Relaxed structures from a DFT study of these cases:
- bis(acetylacetonato)dioxomolybdenum adsorbed on a full inhibitor layer of aniline (bound by aniline → C6H6N* + ½ H2; 4.5 per nm²) on bare TiN(100)
- the reaction MoO2(acac)2 → C10H13MoO6* + H* (by C-H scission, on the surface's metal atoms; MoO2(acac)2 = bis(acetylacetonato)dioxomolybdenum) at a full inhibitor layer of aniline (bound by aniline → C6H6N* + ½ H2; 4.5 per nm²) on bare TiN(100)
- the reaction [C6H5N]H* + MoO2(acac)2 → [C6H5N]MoO(OH)(acac)2* (MoO2(acac)2 = bis(acetylacetonato)dioxomolybdenum) at a full inhibitor layer of aniline (bound by aniline → C6H6N* + ½ H2; 4.5 per nm²) on bare TiN(100)
- bis(acetylacetonato)dioxomolybdenum adsorbed on a full inhibitor layer of aniline (bound by aniline → C6H6N* + ½ H2; 4.5 per nm²), less one molecule per cell, on bare TiN(100)
- the reaction [C6H5N]H* + MoO2(acac)2 → [C6H5N]MoO2(acac)* + Hacac (MoO2(acac)2 = bis(acetylacetonato)dioxomolybdenum) at a full inhibitor layer of aniline (bound by aniline → C6H6N* + ½ H2; 4.5 per nm²), less one molecule per cell, on bare TiN(100)
- the reaction MoO2(acac)2 → C10H13MoO6* + H* (by C-H scission, on the surface's metal atoms; MoO2(acac)2 = bis(acetylacetonato)dioxomolybdenum) at a full inhibitor layer of aniline (bound by aniline → C6H6N* + ½ H2; 4.5 per nm²), less one molecule per cell, on bare TiN(100)

They can include metastable forms and reference structures, such as a clean host or a free molecule. Learned potentials proposed many of the starting structures, and made any amorphous part.

A slab (C52H56MoN87O6Ti80), relaxed in r2SCAN+rVV10 with the first 80 atoms held:
282
Lattice="13.3585 0 0 0 13.3585 0 0 0 30" pbc="T T F"
N 0 0 6
N 6.679 0 6
Ti 4.676 0.668 6
Ti 11.355 0.668 6
N 2.672 1.336 6
N 9.351 1.336 6
Ti 0.668 2.004 6
Ti 7.347 2.004 6
N 5.343 2.672 6
N 12.023 2.672 6
Ti 3.34 3.34 6
Ti 10.019 3.34 6
N 1.336 4.008 6
N 8.015 4.008 6
Ti 6.011 4.676 6
Ti 12.691 4.676 6
N 4.008 5.343 6
N 10.687 5.343 6
Ti 2.004 6.011 6
Ti 8.683 6.011 6
N 0 6.679 6
N 6.679 6.679 6
Ti 4.676 7.347 6
Ti 11.355 7.347 6
N 2.672 8.015 6
N 9.351 8.015 6
Ti 0.668 8.683 6
Ti 7.347 8.683 6
N 5.343 9.351 6
N 12.023 9.351 6
Ti 3.34 10.019 6
Ti 10.019 10.019 6
N 1.336 10.687 6
N 8.015 10.687 6
Ti 6.011 11.355 6
Ti 12.691 11.355 6
N 4.008 12.023 6
N 10.687 12.023 6
Ti 2.004 12.691 6
Ti 8.683 12.691 6
Ti 0 0 8.112
Ti 6.679 0 8.112
N 4.676 0.668 8.112
N 11.355 0.668 8.112
Ti 2.672 1.336 8.112
Ti 9.351 1.336 8.112
N 0.668 2.004 8.112
N 7.347 2.004 8.112
Ti 5.343 2.672 8.112
Ti 12.023 2.672 8.112
N 3.34 3.34 8.112
N 10.019 3.34 8.112
Ti 1.336 4.008 8.112
Ti 8.015 4.008 8.112
N 6.011 4.676 8.112
N 12.691 4.676 8.112
Ti 4.008 5.343 8.112
Ti 10.687 5.343 8.112
N 2.004 6.011 8.112
N 8.683 6.011 8.112
Ti 0 6.679 8.112
Ti 6.679 6.679 8.112
N 4.676 7.347 8.112
N 11.355 7.347 8.112
Ti 2.672 8.015 8.112
Ti 9.351 8.015 8.112
N 0.668 8.683 8.112
N 7.347 8.683 8.112
Ti 5.343 9.351 8.112
Ti 12.023 9.351 8.112
N 3.34 10.019 8.112
N 10.019 10.019 8.112
Ti 1.336 10.687 8.112
Ti 8.015 10.687 8.112
N 6.011 11.355 8.112
N 12.691 11.355 8.112
Ti 4.008 12.023 8.112
Ti 10.687 12.023 8.112
N 2.004 12.691 8.112
N 8.683 12.691 8.112
N 13.357 0.006 10.239
Ti 11.344 0.633 10.231
Ti 4.679 0.659 10.227
N 2.675 1.333 10.245
N 9.355 1.333 10.24
Ti 0.688 2.029 10.212
Ti 7.354 1.988 10.228
N 5.342 2.677 10.242
N 12.016 2.676 10.243
Ti 3.317 3.347 10.229
Ti 9.984 3.363 10.229
Ti 6.059 4.689 10.229
Ti 12.723 4.699 10.216
N 4.012 5.34 10.238
N 10.684 5.346 10.248
Ti 1.969 6.004 10.224
Ti 8.646 6.006 10.228
Ti 4.703 7.328 10.22
Ti 11.375 7.332 10.226
N 2.68 8.008 10.242
Ti 0.67 8.677 10.22
Ti 7.349 8.669 10.231
N 5.338 9.358 10.239
N 12.016 9.351 10.241
Ti 3.306 10.036 10.222
Ti 10.009 10.062 10.247
N 1.333 10.683 10.249
N 8.015 10.678 10.24
Ti 12.713 11.343 10.226
Ti 6.044 11.374 10.235
N 4.011 12.023 10.243
Ti 1.992 12.684 10.22
Ti 8.672 12.68 10.243
N 6.679 0.003 10.259
N 1.337 4.012 10.254
N 8.016 4.001 10.258
N -0.001 6.686 10.254
N 6.68 6.683 10.261
N 9.359 8.016 10.253
N 10.691 12.021 10.274
Ti 9.359 1.335 12.233
Ti 5.351 2.654 12.222
Ti 12.035 2.665 12.217
Ti 4.024 5.327 12.244
Ti 10.69 5.339 12.25
Ti 2.673 8.02 12.226
Ti 9.35 8.025 12.241
Ti 5.35 9.349 12.219
Ti 12.03 9.352 12.232
Ti 3.996 12.036 12.237
Ti 0.001 13.354 12.229
N 4.652 0.672 12.337
Ti 2.643 1.359 12.294
N 0.65 1.994 12.282
N 7.354 1.987 12.29
N 3.356 3.346 12.333
N 6.005 4.67 12.34
N 12.67 4.686 12.323
N 2.024 6.021 12.336
N 8.696 6.024 12.345
N 4.659 7.363 12.315
N 11.344 7.358 12.339
N 0.677 8.666 12.286
N 7.347 8.683 12.347
N 3.339 10.026 12.342
Ti 8.019 10.675 12.34
N 12.699 11.355 12.335
N 2.002 12.693 12.32
N 8.697 12.694 12.342
N 11.367 0.689 12.354
N 10.025 3.343 12.35
N 10.034 10.01 12.37
N 5.998 11.353 12.369
Ti 10.706 12.019 12.426
Ti 1.35 4.026 12.475
Ti 8.024 3.994 12.535
Ti 6.652 6.696 12.515
Ti 13.335 6.695 12.521
Ti 1.347 10.681 12.528
Ti 6.661 13.344 12.506
H 3.932 5.989 14.263
H 3.163 2.024 14.422
N 1.166 3.791 14.442
N 6.61 0.239 14.479
N 7.856 3.849 14.49
H 10.769 6.129 14.473
N 0.029 6.742 14.492
N 6.534 6.737 14.51
H 3.587 9.394 14.548
N 1.145 10.508 14.474
H 10.146 2.438 14.585
N 8.126 10.784 14.555
H 8.991 11.34 14.557
H 7.118 1.102 14.669
H 12.046 12.475 14.727
H 10.474 13.348 14.665
C 2.221 1.651 14.831
H 0.469 4.409 14.85
H 7.068 4.421 14.785
H 0.91 7.108 14.85
H 0.273 10.923 14.796
H 7.4 11.442 14.837
H 10.306 9.347 14.908
C 10.967 12.398 14.879
H 7.353 7.152 14.952
C 1.187 2.585 15.084
H 5.317 11.31 15.083
H 2.953 13.023 15.128
C 4.433 5.674 15.177
C 2.152 0.358 15.339
C 11.307 5.833 15.374
C 2.964 9.168 15.406
C 5.693 0.038 15.494
C 9.575 2.448 15.509
C 5.725 6.168 15.461
C 12.657 6.202 15.522
C 1.668 9.72 15.475
C 8.302 9.771 15.548
C 8.369 3.167 15.569
C 9.533 9.123 15.637
C 5.119 12.14 15.758
H 2.669 4.707 15.865
C 0.154 2.193 15.955
H 5.692 2.098 16.095
C 3.653 5.06 16.146
C 1.093 13.323 16.138
H 12.73 2.909 16.195
C 10.68 12.019 16.244
H 8.719 12.927 16.17
C 5.327 1.107 16.334
H 9.532 5.122 16.318
C 10.586 5.322 16.443
H 4.516 8.115 16.434
C 0.121 0.905 16.467
C 3.499 8.479 16.489
C 7.33 9.55 16.519
H 6.38 10.065 16.464
H 11.037 1.341 16.581
C 0.915 9.467 16.637
H 1.044 12.323 16.551
C 10.109 1.884 16.656
H 13.262 9.854 16.698
C 7.719 3.226 16.817
C 13.252 5.988 16.784
C 6.151 6.052 16.801
C 9.827 8.352 16.755
C 9.396 12.351 16.787
H 6.781 3.756 16.88
H 0.934 6.266 16.918
H 10.816 7.937 16.872
C 4.339 11.943 16.894
O 11.564 11.442 16.974
H 12.679 0.599 17.127
H 7.143 6.404 17.054
H 3.926 10.959 17.089
C 4.535 0.909 17.447
C 4.105 4.949 17.455
C 2.757 8.279 17.646
C 7.629 8.762 17.623
C 11.186 5.122 17.679
C 1.452 8.766 17.701
C 5.351 5.482 17.776
C 12.527 5.462 17.838
C 8.883 8.18 17.758
C 4.062 12.996 17.754
H 7.046 12.961 17.796
C 9.474 1.983 17.886
C 8.262 2.655 17.953
C 8.965 12.022 18.038
H 4.274 1.758 18.07
H 3.483 4.488 18.212
H 6.878 8.63 18.394
H 10.61 4.726 18.505
H 3.186 7.74 18.482
C 7.616 12.41 18.539
H 9.141 7.616 18.646
H 0.833 8.607 18.576
H 3.439 12.846 18.624
H 9.906 1.502 18.753
H 13.013 5.327 18.799
H 5.725 5.421 18.792
O 11.684 9.299 18.78
H 7.062 11.515 18.834
H 12.346 2.429 18.939
H 7.723 2.728 18.892
O 9.676 11.363 18.917
Mo 11.585 10.957 19.142
O 0.234 11.192 19.069
O 11.805 13.204 19.151
H 7.733 13.025 19.436
H 2.724 10.843 19.464
C 12.731 0.487 19.72
C 0.949 11.972 19.81
C 12.521 1.961 19.912
C 0.582 13.258 20.152
C 2.222 11.353 20.288
H 0.01 2.441 20.395
H 11.621 2.122 20.509
H 1.281 0.502 20.714
O 11.529 11.036 20.834
H 2.889 12.072 20.759
H 1.959 10.583 21.02

A slab (C52H56MoN87O6Ti80), relaxed in r2SCAN+rVV10 with the first 80 atoms held:
282
Lattice="13.3585 0 0 0 13.3585 0 0 0 30" pbc="T T F"
N 0 0 6
N 6.679 0 6
Ti 4.676 0.668 6
Ti 11.355 0.668 6
N 2.672 1.336 6
N 9.351 1.336 6
Ti 0.668 2.004 6
Ti 7.347 2.004 6
N 5.343 2.672 6
N 12.023 2.672 6
Ti 3.34 3.34 6
Ti 10.019 3.34 6
N 1.336 4.008 6
N 8.015 4.008 6
Ti 6.011 4.676 6
Ti 12.691 4.676 6
N 4.008 5.343 6
N 10.687 5.343 6
Ti 2.004 6.011 6
Ti 8.683 6.011 6
N 0 6.679 6
N 6.679 6.679 6
Ti 4.676 7.347 6
Ti 11.355 7.347 6
N 2.672 8.015 6
N 9.351 8.015 6
Ti 0.668 8.683 6
Ti 7.347 8.683 6
N 5.343 9.351 6
N 12.023 9.351 6
Ti 3.34 10.019 6
Ti 10.019 10.019 6
N 1.336 10.687 6
N 8.015 10.687 6
Ti 6.011 11.355 6
Ti 12.691 11.355 6
N 4.008 12.023 6
N 10.687 12.023 6
Ti 2.004 12.691 6
Ti 8.683 12.691 6
Ti 0 0 8.112
Ti 6.679 0 8.112
N 4.676 0.668 8.112
N 11.355 0.668 8.112
Ti 2.672 1.336 8.112
Ti 9.351 1.336 8.112
N 0.668 2.004 8.112
N 7.347 2.004 8.112
Ti 5.343 2.672 8.112
Ti 12.023 2.672 8.112
N 3.34 3.34 8.112
N 10.019 3.34 8.112
Ti 1.336 4.008 8.112
Ti 8.015 4.008 8.112
N 6.011 4.676 8.112
N 12.691 4.676 8.112
Ti 4.008 5.343 8.112
Ti 10.687 5.343 8.112
N 2.004 6.011 8.112
N 8.683 6.011 8.112
Ti 0 6.679 8.112
Ti 6.679 6.679 8.112
N 4.676 7.347 8.112
N 11.355 7.347 8.112
Ti 2.672 8.015 8.112
Ti 9.351 8.015 8.112
N 0.668 8.683 8.112
N 7.347 8.683 8.112
Ti 5.343 9.351 8.112
Ti 12.023 9.351 8.112
N 3.34 10.019 8.112
N 10.019 10.019 8.112
Ti 1.336 10.687 8.112
Ti 8.015 10.687 8.112
N 6.011 11.355 8.112
N 12.691 11.355 8.112
Ti 4.008 12.023 8.112
Ti 10.687 12.023 8.112
N 2.004 12.691 8.112
N 8.683 12.691 8.112
Ti 4.693 0.677 10.228
Ti 11.364 0.661 10.237
N 2.678 1.336 10.246
N 9.349 1.331 10.247
Ti 0.678 2.015 10.208
N 12.026 2.674 10.244
Ti 10.01 3.342 10.218
Ti 3.36 3.374 10.232
Ti 12.721 4.681 10.231
N 10.684 5.34 10.234
Ti 1.983 6.013 10.247
Ti 8.634 6.005 10.223
N 0.006 6.674 10.25
Ti 4.706 7.31 10.216
Ti 11.393 7.326 10.214
N 2.682 8.009 10.239
N 9.358 8.008 10.239
Ti 0.668 8.671 10.212
Ti 7.343 8.682 10.231
N 5.333 9.357 10.244
N 12.011 9.351 10.231
Ti 3.302 10.029 10.228
Ti 9.976 10.038 10.221
Ti 12.728 11.344 10.224
Ti 6.056 11.37 10.231
N 4.01 12.023 10.244
N 10.685 12.022 10.244
Ti 1.978 12.676 10.222
Ti 8.646 12.685 10.222
N 13.355 13.357 10.231
N 6.674 0.01 10.265
Ti 7.333 2.011 10.259
N 5.342 2.679 10.281
N 1.35 4.012 10.27
N 8.018 3.999 10.268
Ti 6.028 4.678 10.262
N 4.011 5.349 10.268
N 6.679 6.683 10.264
N 1.334 10.678 10.251
N 8.011 10.683 10.258
N 0.671 1.993 12.246
Ti 10.703 5.319 12.212
Ti 2.649 8.018 12.225
Ti 9.357 8.018 12.223
Ti 12.033 9.344 12.213
Ti 5.335 9.352 12.22
Ti 3.978 12.027 12.232
Ti 10.684 12.021 12.237
N 4.624 0.655 12.304
N 11.344 0.657 12.346
Ti 2.637 1.328 12.259
Ti 9.378 1.341 12.251
Ti 12.065 2.652 12.265
N 3.327 3.34 12.259
N 10.062 3.314 12.294
N 6.04 4.681 12.334
N 12.693 4.666 12.346
N 8.712 6.027 12.305
N 11.36 7.346 12.307
N 4.671 7.383 12.33
N 0.661 8.669 12.268
N 7.342 8.672 12.333
N 10.021 10.007 12.335
N 12.666 11.348 12.344
N 2.005 12.674 12.313
N 8.701 12.697 12.324
Ti 13.349 13.35 12.278
N 7.348 2.018 12.356
Ti 5.304 2.665 12.432
Ti 1.386 4.041 12.36
N 1.994 6.043 12.375
N 3.337 10.016 12.381
N 6.001 11.351 12.361
Ti 8.051 4.008 12.474
Ti 4.04 5.408 12.45
Ti 1.331 10.652 12.485
Ti 8.041 10.683 12.54
Ti 6.647 13.347 12.493
Ti 6.695 6.72 12.583
Ti 13.313 6.677 12.572
N 6.47 0.258 14.441
H 8.495 1.542 14.414
O 4.845 2.782 14.411
O 4.124 5.344 14.38
H 10.505 6.751 14.398
N 8.549 4.191 14.453
N 6.702 6.554 14.524
N 13.2 6.829 14.531
N 1.031 10.563 14.461
H 10.685 10.594 14.457
N 8.011 10.724 14.508
H 6.8 5.539 14.612
H 4.794 11.483 14.565
H 6.821 1.179 14.682
H 8.701 5.161 14.717
H 2.698 8.46 14.718
H 0.251 11.175 14.675
N 2.123 3.818 14.831
H 7.052 10.793 14.841
C 1.121 0.266 14.911
C 13.093 0.385 14.902
H 3.017 1.269 14.939
C 1.939 1.39 14.858
C 12.52 1.679 14.947
C 1.374 2.687 14.896
H 0.776 6.808 14.936
H 11.447 1.779 15.021
C 13.311 2.801 14.966
H 1.593 12.653 14.958
H 12.444 12.883 15.027
H 12.877 3.793 15.053
C 9.077 1.961 15.229
C 9.165 3.363 15.346
C 10.904 7.187 15.307
H 5.737 8.958 15.266
C 10.264 10.909 15.406
Mo 3.984 3.922 15.479
C 12.299 7.251 15.49
C 4.974 12.009 15.502
C 5.83 13.125 15.536
C 2.398 8.936 15.649
C 1.54 10.051 15.622
C 8.864 10.947 15.555
C 6.629 7.07 15.796
H 1.502 4.648 16.031
H 9.44 0.04 16.086
H 8.959 7.597 16.082
C 6.139 8.352 16.075
C 9.579 1.107 16.201
C 10.021 7.633 16.278
C 9.911 3.857 16.445
H 12.166 11.012 16.353
H 10.043 4.93 16.55
C 11.101 11.137 16.484
H 3.794 10.64 16.617
O 5.792 3.565 16.664
H 7.498 5.317 16.676
C 12.743 7.759 16.727
C 4.416 11.515 16.671
C 6.05 0.371 16.792
H 6.698 1.233 16.814
O 0.984 5.139 16.788
H 3.513 7.55 16.823
C 2.87 8.421 16.846
C 8.365 11.23 16.844
C 7.095 6.3 16.883
H 0.447 7.802 16.918
C 1.22 10.646 16.864
H 0.617 11.547 16.872
O 3.213 2.693 16.956
H 7.295 11.274 16.989
O 3.788 5.271 17.077
C 10.26 1.615 17.3
C 10.442 2.995 17.39
C 6.13 8.832 17.376
H 2.633 0.301 17.537
C 10.48 8.119 17.493
H 5.732 9.815 17.574
C 11.853 8.177 17.701
C 10.596 11.441 17.741
C 2.272 2.388 17.75
H 7.801 2.557 17.768
C 5.926 3.605 17.923
C 0.727 4.454 17.862
C 9.214 11.481 17.908
C 4.69 12.091 17.904
C 5.511 13.216 17.951
H 10.659 0.947 18.051
C 2.522 9.016 18.059
C 1.697 10.135 18.054
C 1.231 3.217 18.23
H 10.993 3.408 18.227
H 12.202 5.393 18.192
C 7.092 6.792 18.173
H 9.78 8.476 18.237
C 2.338 1.002 18.316
C 4.059 5.103 18.319
C 6.606 8.069 18.435
C 7.195 3.063 18.511
H 12.247 8.568 18.634
H 11.265 11.605 18.578
H 1.391 0.697 18.759
C 5.006 4.208 18.79
C 13.102 5.137 18.753
H 4.255 11.673 18.804
H 5.733 0.334 18.9
H 7.785 3.887 18.921
H 2.445 6.389 18.875
H 8.785 11.71 18.878
H 7.487 6.183 18.98
H 2.91 8.635 18.992
H 1.439 10.626 18.986
H 3.12 0.961 19.08
H 0.712 2.785 19.077
H 0.161 6.091 19.085
H 6.974 2.385 19.339
C 3.38 6.02 19.286
H 6.607 8.471 19.441
H 4.04 6.876 19.457
H 12.853 4.534 19.623
H 5.198 4.175 19.854
H 3.214 5.524 20.242

A slab (C52H56MoN87O6Ti80, net moment 1.1 μB), relaxed in r2SCAN+rVV10 with the first 80 atoms held:
282
Lattice="13.3585 0 0 0 13.3585 0 0 0 30" pbc="T T F"
N 0 0 6
N 6.679 0 6
Ti 4.676 0.668 6
Ti 11.355 0.668 6
N 2.672 1.336 6
N 9.351 1.336 6
Ti 0.668 2.004 6
Ti 7.347 2.004 6
N 5.343 2.672 6
N 12.023 2.672 6
Ti 3.34 3.34 6
Ti 10.019 3.34 6
N 1.336 4.008 6
N 8.015 4.008 6
Ti 6.011 4.676 6
Ti 12.691 4.676 6
N 4.008 5.343 6
N 10.687 5.343 6
Ti 2.004 6.011 6
Ti 8.683 6.011 6
N 0 6.679 6
N 6.679 6.679 6
Ti 4.676 7.347 6
Ti 11.355 7.347 6
N 2.672 8.015 6
N 9.351 8.015 6
Ti 0.668 8.683 6
Ti 7.347 8.683 6
N 5.343 9.351 6
N 12.023 9.351 6
Ti 3.34 10.019 6
Ti 10.019 10.019 6
N 1.336 10.687 6
N 8.015 10.687 6
Ti 6.011 11.355 6
Ti 12.691 11.355 6
N 4.008 12.023 6
N 10.687 12.023 6
Ti 2.004 12.691 6
Ti 8.683 12.691 6
Ti 0 0 8.112
Ti 6.679 0 8.112
N 4.676 0.668 8.112
N 11.355 0.668 8.112
Ti 2.672 1.336 8.112
Ti 9.351 1.336 8.112
N 0.668 2.004 8.112
N 7.347 2.004 8.112
Ti 5.343 2.672 8.112
Ti 12.023 2.672 8.112
N 3.34 3.34 8.112
N 10.019 3.34 8.112
Ti 1.336 4.008 8.112
Ti 8.015 4.008 8.112
N 6.011 4.676 8.112
N 12.691 4.676 8.112
Ti 4.008 5.343 8.112
Ti 10.687 5.343 8.112
N 2.004 6.011 8.112
N 8.683 6.011 8.112
Ti 0 6.679 8.112
Ti 6.679 6.679 8.112
N 4.676 7.347 8.112
N 11.355 7.347 8.112
Ti 2.672 8.015 8.112
Ti 9.351 8.015 8.112
N 0.668 8.683 8.112
N 7.347 8.683 8.112
Ti 5.343 9.351 8.112
Ti 12.023 9.351 8.112
N 3.34 10.019 8.112
N 10.019 10.019 8.112
Ti 1.336 10.687 8.112
Ti 8.015 10.687 8.112
N 6.011 11.355 8.112
N 12.691 11.355 8.112
Ti 4.008 12.023 8.112
Ti 10.687 12.023 8.112
N 2.004 12.691 8.112
N 8.683 12.691 8.112
N 13.355 -0.001 10.231
Ti 4.693 0.677 10.228
Ti 11.364 0.662 10.237
N 2.678 1.337 10.245
N 9.349 1.331 10.247
Ti 0.678 2.019 10.209
N 12.027 2.674 10.245
Ti 10.01 3.342 10.219
Ti 3.357 3.379 10.23
Ti 12.723 4.679 10.234
N 10.685 5.34 10.234
Ti 1.982 6.009 10.245
Ti 8.635 6.003 10.223
Ti 4.703 7.306 10.211
Ti 11.392 7.325 10.214
N 2.682 8.009 10.238
N 9.358 8.008 10.239
Ti 0.666 8.67 10.212
Ti 7.342 8.682 10.231
N 5.332 9.355 10.245
N 12.01 9.35 10.23
Ti 3.303 10.03 10.229
Ti 9.976 10.037 10.222
Ti 12.728 11.343 10.223
Ti 6.055 11.371 10.231
N 4.01 12.023 10.243
N 10.685 12.022 10.244
Ti 1.977 12.675 10.223
Ti 8.645 12.685 10.221
N 6.673 0.011 10.264
Ti 7.334 2.012 10.259
N 5.341 2.679 10.281
N 1.349 4.011 10.272
N 8.017 4 10.268
Ti 6.026 4.678 10.259
N 4.01 5.35 10.272
N 0.007 6.674 10.25
N 6.678 6.682 10.263
N 1.333 10.678 10.251
N 8.011 10.683 10.258
N 0.67 1.99 12.243
Ti 10.701 5.319 12.212
Ti 2.649 8.019 12.222
Ti 9.358 8.018 12.224
Ti 12.032 9.346 12.213
Ti 5.334 9.355 12.219
Ti 3.977 12.026 12.233
Ti 10.682 12.021 12.236
N 4.623 0.657 12.303
N 11.343 0.656 12.344
Ti 2.636 1.325 12.256
Ti 9.377 1.341 12.251
Ti 12.067 2.651 12.269
N 3.332 3.344 12.252
N 10.061 3.315 12.297
N 6.036 4.681 12.332
N 12.694 4.668 12.348
N 8.712 6.025 12.305
N 11.36 7.346 12.305
N 4.667 7.379 12.324
N 0.662 8.668 12.266
N 7.34 8.672 12.333
N 10.02 10.007 12.338
N 12.665 11.347 12.342
N 2.005 12.674 12.313
N 8.701 12.697 12.324
Ti 13.347 13.346 12.279
N 7.348 2.019 12.355
Ti 5.307 2.67 12.43
Ti 1.394 4.048 12.397
N 1.994 6.042 12.369
N 3.336 10.015 12.382
N 6 11.35 12.359
Ti 8.053 4.007 12.479
Ti 4.032 5.406 12.534
Ti 1.33 10.651 12.485
Ti 8.04 10.682 12.541
Ti 6.646 13.346 12.492
Ti 6.694 6.719 12.576
Ti 13.306 6.68 12.574
N 6.464 0.255 14.437
H 8.49 1.54 14.415
O 4.849 2.779 14.412
O 4.092 5.374 14.389
H 10.485 6.727 14.384
N 8.531 4.189 14.455
N 6.687 6.554 14.514
N 13.18 6.843 14.528
N 1.019 10.559 14.458
H 10.676 10.599 14.47
N 8.003 10.728 14.507
H 6.756 5.538 14.607
H 4.782 11.479 14.554
H 6.816 1.175 14.68
N 2.072 3.821 14.749
H 8.666 5.16 14.725
H 2.679 8.448 14.713
H 0.241 11.173 14.671
C 1.906 1.39 14.839
H 7.042 10.8 14.834
C 1.101 0.258 14.915
C 13.072 0.364 14.909
H 2.987 1.277 14.907
C 12.487 1.653 14.945
C 1.331 2.683 14.858
C 13.268 2.782 14.943
H 0.753 6.831 14.94
H 11.415 1.744 15.028
H 12.825 3.771 15.027
H 1.584 12.651 14.97
H 12.431 12.858 15.042
C 9.058 1.961 15.238
H 5.734 8.972 15.225
C 10.876 7.179 15.289
C 9.138 3.363 15.358
C 10.251 10.915 15.416
Mo 3.936 3.876 15.479
C 12.269 7.261 15.48
C 4.95 12.015 15.488
C 5.808 13.128 15.525
C 2.379 8.924 15.645
C 1.524 10.042 15.619
C 8.85 10.953 15.558
C 6.596 7.079 15.781
H 1.455 4.643 15.98
C 6.115 8.367 16.044
H 9.422 0.042 16.098
H 8.921 7.568 16.052
C 9.554 1.109 16.215
C 9.982 7.621 16.252
H 12.147 11.02 16.374
C 9.866 3.861 16.466
C 11.081 11.144 16.499
H 9.987 4.935 16.574
H 3.754 10.655 16.6
O 5.794 3.548 16.676
O 0.94 5.136 16.737
H 7.428 5.32 16.684
C 12.7 7.782 16.716
C 4.377 11.53 16.654
C 6.016 0.382 16.78
H 6.662 1.246 16.802
H 3.49 7.534 16.817
C 2.851 8.407 16.841
C 8.344 11.239 16.844
O 3.139 2.687 16.941
C 7.035 6.309 16.88
H 0.403 7.834 16.913
C 1.202 10.634 16.861
H 0.601 11.537 16.87
H 7.272 11.285 16.983
O 3.751 5.245 17.06
C 10.223 1.621 17.32
C 6.088 8.854 17.342
C 10.394 3.001 17.414
C 10.429 8.122 17.465
H 5.698 9.842 17.528
H 2.555 0.302 17.572
C 2.206 2.394 17.747
C 11.8 8.196 17.682
H 7.757 2.495 17.849
C 0.666 4.461 17.814
C 10.569 11.449 17.754
C 5.899 3.588 17.934
C 9.186 11.489 17.913
C 4.639 12.113 17.887
C 5.463 13.236 17.936
H 10.618 0.953 18.075
H 12.142 5.41 18.118
C 2.503 9.001 18.054
C 1.678 10.12 18.051
C 1.158 3.226 18.203
C 7.012 6.807 18.168
H 9.72 8.476 18.203
C 2.287 1.023 18.344
H 10.932 3.417 18.258
C 4.014 5.077 18.304
C 6.534 8.091 18.413
C 7.159 3.059 18.557
H 12.184 8.597 18.615
H 11.233 11.615 18.594
C 13.037 5.158 18.689
H 1.355 0.73 18.824
C 4.957 4.187 18.787
H 2.394 6.366 18.842
H 4.194 11.7 18.785
H 5.675 0.361 18.884
H 7.765 3.9 18.907
H 8.752 11.72 18.88
H 0.099 6.114 19.012
H 7.382 6.198 18.985
H 2.89 8.619 18.987
H 1.42 10.61 18.984
H 3.095 1 19.081
H 0.631 2.808 19.052
C 3.324 5.994 19.264
H 6.929 2.446 19.431
H 3.982 6.849 19.446
H 6.517 8.497 19.418
H 12.78 4.566 19.564
H 5.136 4.16 19.854
H 3.144 5.497 20.217
